DFT results

HSE06 predicts that ordered Cs$_{0.5}$K$_{0.25}$Rb$_{0.25}$InO in P1 has an enthalpy of mixing ΔH$_{mix}$ from the Cm end members CsRbIn$_{2}$O$_{2}$ and CsKIn$_{2}$O$_{2}$ of 0.601 meV per atom.